Calculated properties

* low-density non-crystalline InGaZnO₄ (mass density 5.24 g/cm³), H atom (neighbours Ga at 1.60 Å (which has 3 O), Zn at 1.93 Å (3 O); nearest O at 2.69 and 2.72 Å) at an O vacancy holding two H (charge +1; as two H on metals; the missing O was bonded to 2 Ga and 2 Zn; nearest metals Ga at 1.8 Å, Zn at 2.1 Å, Ga at 2.7 Å, Zn at 3.0 Å and Zn at 3.6 Å): HSE06 on r2SCAN geometries (remark: a learned potential made the glass; the structure isn't a minimum in HSE06; this form is never the stable one in HSE06) isotropic ¹H HFCC 5.2 MHz, ¹H hyperfine coupling tensor principal component (smallest in magnitude) 3.5 MHz, principal hyperfine parameter Aii of ¹H (second largest in magnitude) 3.6 MHz, ¹H hyperfine interaction along the principal axis of strongest coupling 8.6 MHz